Q: What does r2SCAN give for rhombohedral ScAl₃Ge₃ in R3̄?
A: The occupation n_4p per Ge atom is 3.2 and the occupied Ge 4p band center relative to the Fermi level is -3.16 eV.

Task: estimate the r2SCAN+U shifted to the HSE06 gap result for CrNbO4 in C2/m.
Answer: long-wavelength limit of the optical refractive index n_∞ 2.14, electronic part of the relative permittivity (ε_el) 4.60, refractive index at a wavelength of 589 nm 2.21, zero-frequency electronic birefringence Δn(0) 0.097, birefringence Δn at 589 nm 0.108 and Abbe number V_d 23